DFT results

We ran PET-OMat-S (machine-learned potential) on BaBi2Mg2 (P-3m1) (+2.4% [0001] uniaxial strain) and found that its lowest optical phonon frequency at Γ (imaginary shown as negative) is 46.25 cm^-1.

We ran PET-OMat-S (machine-learned potential) on AgIrMoNb (Pmm2) and found that its mean atomic volume is 16.2 A^3/atom.

When N4Nb2TaTi (P3m1) (ε_biax = -1.5% in the (0001) plane) is calculated with LDA, the electronic density of states near the Fermi level (within about 0.2 eV) is 0.247 states/eV per atom.

When baddeleyite-type HfO2 is calculated with WC, the electron effective mass m* is 1.43 m_0.